{"compound": "Er", "space_group": "P63/mmc", "method": "vdW-DF-cx", "remark": "4f moments left out", "local spin moment on Er [μB]": 0.00, "experiment": "ordered moment 9 μB (hcp, for Er, neutron diffraction)"}